Simulation summary

1. F-containing a-SiO2 with 5.5 HF/nm² adsorbed (rearranged structure), simulation cell with a 1.45 nm² cross-section parallel to the surface: r²SCAN+rVV10 (remark: a rebuilt layer, which a real surface needn't reach; from a provisional projection; one patch of a glass that a learned potential made) ⟨ICOHP⟩ of H–O bonds, added H bound to 1 O -9.29 eV, mean H-O bond order (ICOBI) for added H bonded to 1 O 0.75
2. initially bare wurtzite ZnO(10-10), after adsorbing 4.5 HBr per nm², 1.34 nm² cell: r²SCAN+rVV10 (remark: from a provisional projection) ⟨ICOHP⟩ of H–O bonds, added H bound to 1 O -9.13 eV, mean H-O bond order (ICOBI) for added H bonded to 1 O 0.75
3. hydroxylated monoclinic-phase HfO2(-111) with 2.3 terminal OH/nm² and 2.3 bridging OH/nm², after adsorbing 6.1 HCl/nm², simulation cell with a 1.31 nm² cross-section parallel to the surface: r²SCAN+rVV10 (remark: from a provisional projection) ⟨ICOHP⟩ of H–O bonds, added H bound to 1 O -8.79 eV, mean H-O bond order (ICOBI) for added H bonded to 1 O 0.70
4. (010)-oriented β-Ga2O3 with a hydroxylated surface (5.8 bridging and 5.8 terminal OH per nm²), treated with HF to an adsorbed density of 4.4 nm⁻², simulation cell with a 1.37 nm² cross-section parallel to the surface: r²SCAN+rVV10 (remark: from a provisional projection) ⟨ICOHP⟩ of H–O bonds, added H bound to 1 O -8.54 eV, mean H-O bond order (ICOBI) for added H bonded to 1 O 0.72
5. (101) surface of anatase TiO2, initially clean, following adsorption of 0.9 HF nm⁻², simulation cell with a 1.16 nm² cross-section parallel to the surface: r²SCAN+rVV10 (remark: from a provisional projection) ⟨ICOHP⟩ of H–O bonds, added H bound to 1 O -9.36 eV, mean H-O bond order (ICOBI) for added H bonded to 1 O 0.77
6. hydroxylated (0001) face of hexagonal-phase La2O3 in a rearranged configuration with OH, after adsorbing 6.7 molecules of HF per square nanometer, simulation cell with a 1.20 nm² cross-section parallel to the surface: r²SCAN+rVV10 (remark: a rebuilt layer, which a real surface needn't reach; from a provisional projection) ⟨ICOHP⟩ of H–O bonds, added H bound to 1 O -9.38 eV, mean H-O bond order (ICOBI) for added H bonded to 1 O 0.74
7. hydroxylated (111) surface of bixbyite Y2O3 with 3.1 bridging OH groups per nm², following adsorption of 2.1 HF per nm², simulation cell with a 1.94 nm² cross-section parallel to the surface: r²SCAN+rVV10 (remark: from a provisional projection) ⟨ICOHP⟩ of H–O bonds, added H bound to 1 O -9.37 eV, mean H-O bond order (ICOBI) for added H bonded to 1 O 0.83